First-principles data

1. orthorhombic BiSbSe3 in Pnma: vdW-DF-cx enthalpy of formation -0.31 eV/atom
2. Cu2VI5 in Cm: r²SCAN enthalpy of formation -0.46 eV/atom
3. GaCl2 in Pnna: r²SCAN+rVV10 enthalpy of formation -1.23 eV/atom; vs experiment: formation enthalpy -168.2 kcal/mol for Ga2Cl4
4. Nb2FeAl3 in R-3m: r²SCAN enthalpy of formation -0.41 eV/atom
5. Ga24TaB7N32 in P1: HSE enthalpy of formation -0.51 eV/atom
6. Y6Ge2SiS14 in P3: r²SCAN enthalpy of formation -1.72 eV/atom
7. Na2ScHf2As3S2 in I4/mmm: r²SCAN enthalpy of formation -1.35 eV/atom
8. Ir5Ge3 in Pbam: r²SCAN enthalpy of formation -0.10 eV/atom
9. Cs5Mo4SbO16 in P-1: r²SCAN enthalpy of formation -2.18 eV/atom
10. ordered CaHf0.5Zr0.5O3 in R3: r²SCAN enthalpy of formation -3.63 eV/atom
11. GaVO4 in P42/mmc: r²SCAN enthalpy of formation -2.28 eV/atom
12. Nb14O17 in Cmmm: r²SCAN enthalpy of formation -2.35 eV/atom
13. Sc4ON3 in P4/mmm: r²SCAN enthalpy of formation -2.49 eV/atom
14. La23CmCu23AuBi32 in P1: r²SCAN+rVV10 enthalpy of formation -0.78 eV/atom
15. Co3Ga2Ge2 in Cmmm: r²SCAN enthalpy of formation -0.03 eV/atom
16. Li3Sb(OH)6F2 in R-3m: r²SCAN+rVV10 enthalpy of formation -1.74 eV/atom
17. KLa2AuO5 in P4/mbm: r²SCAN enthalpy of formation -2.48 eV/atom
18. Li7Ag2Ta15O44 in R3: r²SCAN enthalpy of formation -2.74 eV/atom
19. La5Se5S2 in C2/m: GGA-PBEsol enthalpy of formation -2.06 eV/atom
20. FeGa3O6 in P21/m: r²SCAN+U enthalpy of formation -2.05 eV/atom
21. NaAgAl2(CO3)2(OH)4 in C2/m: r²SCAN+rVV10 enthalpy of formation -1.83 eV/atom
22. PbBiCu3O4 in P2/c: HSE enthalpy of formation -0.74 eV/atom
23. scheelite ZrGeO4: HSE enthalpy of formation -2.66 eV/atom
24. La4LuON4 in C2/m: r²SCAN+rVV10 enthalpy of formation -2.01 eV/atom
25. Sc2Al4O9 in P-3c1: HSE enthalpy of formation -3.27 eV/atom
26. HfGe2 in P-4m2: r²SCAN enthalpy of formation -0.39 eV/atom
27. Mn5GaB2 in I4/mcm: r²SCAN enthalpy of formation -0.23 eV/atom
28. ordered Mg0.25Cd0.75Te in I-42m: HSEsol enthalpy of formation -0.66 eV/atom
29. TlLaSc7In7F48 in R3: r²SCAN0 enthalpy of formation -3.59 eV/atom
30. Gd14Cu13AuO42 in R-3: r²SCAN enthalpy of formation -2.16 eV/atom
31. YCuSn in P63mc: r²SCAN enthalpy of formation -0.67 eV/atom
32. RbCuTe in P213: GGA-PBEsol enthalpy of formation -0.48 eV/atom